We ran r²SCAN on Mg at the Σ11 (332)[1-10] STGB of Cu (fcc) (replacing Cu, 0.83 solute atoms per nm²) and found that its shortest Mg-Cu distance is 2.57 Å, its Bader charge of the Mg solute is 1.58 e and its expansion normal to the boundary, relative to the clean one is 0.04 Å.